crystal, symmetry, method, result
YV2Ge2, "I4/mmm, no. 139", r²SCAN, average Bader volume of Y 15.3 Å^3; average Bader volume of V 13.3 Å^3; average Bader volume of Ge 23.0 Å^3
Cu4AuSb, "F-43m, no. 216", r²SCAN, average Bader volume of Cu 11.8 Å^3; average Bader volume of Au 19.4 Å^3; average Bader volume of Sb 19.6 Å^3
Cs2KTlSb2, "Ibam, no. 72", r2SCAN+rVV10, average Bader volume of Cs 44.5 Å^3; average Bader volume of K 22.8 Å^3; average Bader volume of Tl 29.8 Å^3; average Bader volume of Sb 55.8 Å^3
CuInAl, "P4/nmm, no. 129", r²SCAN, average Bader volume of Cu 22.1 Å^3; average Bader volume of In 21.5 Å^3; average Bader volume of Al 10.7 Å^3
CaAg, "Cmcm, no. 63", r²SCAN, average Bader volume of Ca 16.3 Å^3; average Bader volume of Ag 37.3 Å^3
Ba2Pt3AuGa4, "P-4m2, no. 115", r²SCAN, average Bader volume of Ba 24.2 Å^3; average Bader volume of Pt 26.5 Å^3; average Bader volume of Au 24.0 Å^3; average Bader volume of Ga 15.6 Å^3
Fe4NiPt, "Pmmm, no. 47", r²SCAN, average Bader volume of Fe 11.1 Å^3; average Bader volume of Ni 12.5 Å^3; average Bader volume of Pt 18.0 Å^3
Na6H5F, "C2/m, no. 12", r²SCAN, average Bader volume of Na 9.4 Å^3; average Bader volume of H 17.3 Å^3; average Bader volume of F 17.9 Å^3